Calculated properties

| Compound | Symmetry | System | Functional | Remark | Result |
|---|---|---|---|---|---|
| SnWS4 | Imma | - | r2SCAN | - | DOS within ~0.4 eV of EF 0.346 states/eV per atom |
| V3ReS8 | P-6m2 | at 0.5 GPa | PBE | - | DOS within ~0.4 eV of EF 0.613 states/eV per atom; spin polarization around the Fermi energy -10.74 %; max. atomic spin moment ms 0.654 μB |
| TaNb5N6 | Imm2 | -1% uniaxial strain along [001] | r2SCAN | - | DOS within ~0.4 eV of EF 0.115 states/eV per atom; strain energy 2.025 meV per atom; uniaxial stress (+ tensile, − compressive) -5.468 GPa |
| WV3SeTe7 | Pm | on the lattice of WMo3SeTe7 | LDA | - | DOS within ~0.4 eV of EF 0.761 states/eV per atom |
| V4AlC3 MAX phase | P63/mmc | - | PW91 | - | DOS within ~0.4 eV of EF 0.422 states/eV per atom |
| Ti2ReMoS8 | P3m1 | - | PBE+D3(BJ) | doubtful | DOS within ~0.4 eV of EF 0.341 states/eV per atom; spin polarization around the Fermi energy 9.19 % |
| BaSrNiAsO6 | I-4m2 | - | PBE+U | doubtful | DOS within ~0.4 eV of EF 0.235 states/eV per atom |
| MoReSn2S8 | P3m1 | +3% biaxial strain in the (0001) plane, other dimensions held | PBE+D3(BJ) | - | DOS within ~0.4 eV of EF 0.220 states/eV per atom; strain energy 25.40 meV per atom; mean in-plane normal stress in the tension-positive convention 6.550 GPa |
| ordered PtGe0.25Si0.75 | P21/m | - | PBEsol | - | DOS within ~0.4 eV of EF 0.258 states/eV per atom |
| Fe3CoPt3Ni5 | Pmm2 | -2.25% biaxial strain in the (001) plane | RPBE | - | DOS within ~0.4 eV of EF 0.810 states/eV per atom; spin polarization around the Fermi energy -53.27 %; max. atomic spin moment ms 3.071 μB |
| ZrNbO4 | C2/m | - | PBEsol | - | DOS within ~0.4 eV of EF 0.139 states/eV per atom |
| CaHfPd7Hg3 | Pm | - | PBEsol | - | DOS within ~0.4 eV of EF 0.383 states/eV per atom |
| Ru4Pt2NiAl7 | P4mm | +2.4% uniaxial strain along [110] | r2SCAN | - | DOS within ~0.4 eV of EF 0.423 states/eV per atom; strain energy 7.049 meV per atom; uniaxial stress (+ tensile, − compressive) 6.999 GPa |
| Ba3Mo2O7 | I4/mmm | -3% biaxial strain in the (110) plane | r2SCAN | - | DOS within ~0.4 eV of EF 0.338 states/eV per atom |
| TlHg3O2 | Pmma | - | PBE+D3 | - | DOS within ~0.4 eV of EF 0.234 states/eV per atom |
| Pb3ZrNb2O9 | Cmmm | +2.4% biaxial strain in the (001) plane | PBEsol | - | DOS within ~0.4 eV of EF 0.327 states/eV per atom; mean in-plane normal stress in the tension-positive convention 7.966 GPa |
| FeCoSi4 | R-3m | - | WC | - | DOS within ~0.4 eV of EF 0.573 states/eV per atom |
| In3Li5O4 | C2/m | - | vdW-DF-cx | - | DOS within ~0.4 eV of EF 0.185 states/eV per atom |
| NbIr6Ge6 | P6/mmm | - | r2SCAN | - | DOS within ~0.4 eV of EF 0.367 states/eV per atom |
| Zr5CuPb3 | P63/mcm | -0.5% biaxial strain in the (10-10) plane | PBE | - | DOS within ~0.4 eV of EF 0.779 states/eV per atom; strain energy 0.717 meV per atom; mean in-plane normal stress in the tension-positive convention -1.046 GPa |
| Ba3Ag2 | R-3 | -1% uniaxial strain along [11-20] | PBEsol | - | DOS within ~0.4 eV of EF 0.909 states/eV per atom; strain energy 0.285 meV per atom; uniaxial stress (+ tensile, − compressive) -0.200 GPa |
| Si6C5Ge | Cm | +1% biaxial strain in the (001) plane, other dimensions held | PBE | - | DOS within ~0.4 eV of EF 0.097 states/eV per atom; strain energy 3.001 meV per atom; mean in-plane normal stress in the tension-positive convention 4.140 GPa |
| TiVO4 | Pc | -1.5% biaxial strain in the (010) plane | PW91 | - | DOS within ~0.4 eV of EF 0.380 states/eV per atom; max. atomic spin moment ms 0.897 μB |
| Ba3HfPb2O9 | P4/mmm | at 3 GPa | PBEsol | doubtful | DOS within ~0.4 eV of EF 0.042 states/eV per atom |
| Pt7NiGeSi7 | Pm | -2.4% uniaxial strain along [010] | PBE | - | DOS within ~0.4 eV of EF 0.286 states/eV per atom; strain energy 3.808 meV per atom; uniaxial stress (+ tensile, − compressive) -3.124 GPa |
| Ni4GeSi3 | P21 | -4.5% biaxial strain in the (001) plane, other dimensions held | PBE | - | DOS within ~0.4 eV of EF 0.264 states/eV per atom; strain energy 58.33 meV per atom; mean in-plane normal stress in the tension-positive convention -17.91 GPa |
| monoclinic TcO2 | - | - | r2SCAN | - | DOS within ~0.4 eV of EF 0.505 states/eV per atom |
| YInSnMoS8 | I-4m2 | - | PBEsol | doubtful | DOS within ~0.4 eV of EF 0.197 states/eV per atom |
| HfNb5N6 | C2/m | -0.75% uniaxial strain along [100] | PBE | - | DOS within ~0.4 eV of EF 0.371 states/eV per atom; strain energy 0.703 meV per atom; uniaxial stress (+ tensile, − compressive) -2.496 GPa |
| Ir2PtCuAl8 | C222 | +2.4% uniaxial strain along [001], other dimensions held | RPBE | doubtful: the average over energy may be far from the value at the Fermi level itself, and can even change the other way | DOS within ~0.4 eV of EF 0.433 states/eV per atom |
| WMo2N3 | P63/mmc | at 7.5 GPa | r2SCAN | - | DOS within ~0.4 eV of EF 0.437 states/eV per atom |
| Zr2SnMoTe8 | P2/m | - | SCAN | not the ground state | DOS within ~0.4 eV of EF 0.412 states/eV per atom; spin polarization around the Fermi energy 14.20 %; max. atomic spin moment ms 1.503 μB |